Simulation summary

## BaInReO6 (space group P-6c2, No. 188)
r2SCANh results
calculated VBM–CBM gap: 2.61 eV